Calculations on NaMoO3 (space group P-1, triclinic) (element: Li) with r²SCAN+U yield a maximum lattice strain upon complete lithium intercalation of 5.4 %, a V_avg for Li intercalation of 2.11 V and an interstitial lithium storage capacity of 79 mAh/g.